At the PBEsol+SOC level, rhombohedral NiO [#166] (+0.75% uniaxial strain parallel to [1-100]) (remark: doubtful) shows an orientationally averaged effective hole mass (harmonic average) of 0.889 mₑ. Measurements on unstrained NiO (rocksalt, Fm-3m) find a hole mass of 6 m_e.